Calculated properties

[GGA-PBE] VGe₃ in Pm-3n: average DOS within approximately ±0.4 eV of the Fermi level = 0.586 states/eV per atom, spin polarization near the Fermi level = -16.87 %, highest spin magnetic moment among all atomic sites = 1.655 μ_B
[r²SCAN] TiNiCd in P-62m: average DOS within approximately ±0.4 eV of the Fermi level = 0.888 states/eV per atom
[r²SCAN] Hf₃WC₄ in P4/mmm: average DOS within approximately ±0.4 eV of the Fermi level = 0.309 states/eV per atom
[DFT-LDA] ZrTiN in Pmn2₁, neutral V_Zr, 24-atom cell: average DOS within approximately ±0.4 eV of the Fermi level = 0.670 states/eV per atom
[PBE+D3(BJ)] WNbS₃Te in P3m1, Cl_S (site 2 of 3), 1 in 12 (remark: doubtful): average DOS within approximately ±0.4 eV of the Fermi level = 0.623 states/eV per atom
[PBE+D3(BJ)] MgCu₄Sn in F-43m, neutral Sn_Cu, 24-atom cell: average DOS within approximately ±0.4 eV of the Fermi level = 0.228 states/eV per atom
[GGA-PBEsol] NbSSe, Bi_Nb in a sheet, 25% Bi: average DOS within approximately ±0.4 eV of the Fermi level = 0.422 states/eV per atom
[GGA-PBEsol] NiAs-type SnCu in P63/mmc: average DOS within approximately ±0.4 eV of the Fermi level = 0.331 states/eV per atom
[GGA-PBEsol] HfNbAlC in P-3m1, Zr_Hf, 1 in 8: average DOS within approximately ±0.4 eV of the Fermi level = 0.347 states/eV per atom
[GGA-PBEsol] WGeSi in P4/nmm, neutral V_Ge, 24-atom cell: average DOS within approximately ±0.4 eV of the Fermi level = 0.361 states/eV per atom
[DFT-LDA] Cu: average DOS within approximately ±0.4 eV of the Fermi level = 0.307 states/eV per atom, isotropic shear modulus μ (Hill approximation) = 71.79 GPa, Young's modulus (Voigt–Reuss–Hill average) = 192.6 GPa, C11 = 251.9 GPa, C12 = 177.0 GPa, C44 = 110.9 GPa [experiment: shear modulus 48.3 GPa (293 K, 99.9% purity), Young's modulus 129.8 GPa (isotropic), C11 170 GPa (fcc), C12 122 GPa (cubic, single crystal, 298 K, adiabatic), C44 75.3 GPa (cubic, single crystal, 298 K, adiabatic)]
[PBE+D3(BJ)] AlIn₂GaN₂As₂ in P2 (remark: doubtful): average DOS within approximately ±0.4 eV of the Fermi level = 0.151 states/eV per atom
[GGA-PBE] Nb₃C₂I in P-3m1, neutral Bᵢ, 24-atom cell: average DOS within approximately ±0.4 eV of the Fermi level = 0.422 states/eV per atom
[r²SCAN] W₅Mo₂C₇ in Cm, neutral Hᵢ, 42-atom cell: average DOS within approximately ±0.4 eV of the Fermi level = 0.136 states/eV per atom
[WC] NbSi₃C₄ in P3m1: average DOS within approximately ±0.4 eV of the Fermi level = 0.254 states/eV per atom
[r²SCAN] TiB in Pnma, Mg_Ti, 1 in 16: average DOS within approximately ±0.4 eV of the Fermi level = 0.477 states/eV per atom
[revPBE] HfZrN₂ in C2/m: average DOS within approximately ±0.4 eV of the Fermi level = 0.319 states/eV per atom
[r²SCAN] Pt₃Al in P4/mbm, Sn_Al, 25% Sn (remark: doubtful: the average over energy may be far from the value at the Fermi level itself, and can even change the other way): average DOS within approximately ±0.4 eV of the Fermi level = 0.492 states/eV per atom
[WC] TaNbN₂ in Imm2: average DOS within approximately ±0.4 eV of the Fermi level = 0.093 states/eV per atom
[GGA-PBE] D022 TaAl3 in I4/mmm: average DOS within approximately ±0.4 eV of the Fermi level = 0.198 states/eV per atom
[optB88-vdW] SnGe2Si11C2 in Cm: average DOS within approximately ±0.4 eV of the Fermi level = 0.157 states/eV per atom
[TPSS] Co₃Pt₅GeSi₇ in Pm: average DOS within approximately ±0.4 eV of the Fermi level = 0.252 states/eV per atom
[GGA-PBEsol] WN in P6₃mc, O_N, 1 in 18: average DOS within approximately ±0.4 eV of the Fermi level = 0.633 states/eV per atom
[GGA-PBEsol] B2 NiAl, neutral V_Al, 32-atom cell: average DOS within approximately ±0.4 eV of the Fermi level = 0.470 states/eV per atom
[GGA-PBEsol] Cu3Se2 in Cmm2, P substituting for Se (8-fold site), 1 in 12: average DOS within approximately ±0.4 eV of the Fermi level = 0.474 states/eV per atom
[DFT-LDA] Ti2InC in P63/mmc, Cd substituting for In, 1 in 8: average DOS within approximately ±0.4 eV of the Fermi level = 0.421 states/eV per atom
[WC] PbTaSi2C2Ge2 in P2 (remark: doubtful: the average over energy may be far from the value at the Fermi level itself, and can even change the other way): average DOS within approximately ±0.4 eV of the Fermi level = 0.337 states/eV per atom
[GGA-PBE] YIr2Si2 in I4/mmm, Ge substituting for Si, 1 in 10: average DOS within approximately ±0.4 eV of the Fermi level = 0.322 states/eV per atom
[optB88-vdW] Nb₂S₃Se in P3m1, As_Se, 1 in 4: average DOS within approximately ±0.4 eV of the Fermi level = 0.701 states/eV per atom
[rSCAN] MnP-type IrSi in Pnma: average DOS within approximately ±0.4 eV of the Fermi level = 0.350 states/eV per atom
[GGA-PBEsol] Pt4Pd in C2/m, Ni substituting for Pt (next to 2 Pd and 10 Pt), under +0.5% of biaxial strain in the (001) plane ({311} on the underlying cubic axes), 3.57% Ni (remark: doubtful): average DOS within approximately ±0.4 eV of the Fermi level = 1.500 states/eV per atom, spin polarization near the Fermi level = -4.68 %
[vdW-DF2] Hf₃Si₂ in P4/mbm, Zr_Hf (6-fold site), 1 in 18: average DOS within approximately ±0.4 eV of the Fermi level = 0.676 states/eV per atom